Computed values

Ca2ZnGa3 (Cm) | r2SCAN meta-GGA | magnetization M 0.00 Bohr magnetons per atom
monoclinic CdNiP2O7 (No. 5) | r²SCAN+U | magnetization M 0.00 Bohr magnetons per atom
rhombohedral silver antimony telluride | optB86b-vdW | magnetization M 0.00 Bohr magnetons per atom
rhombohedral Sb10S3 (No. 166) | r²SCAN+D4 | magnetization M 0.00 Bohr magnetons per atom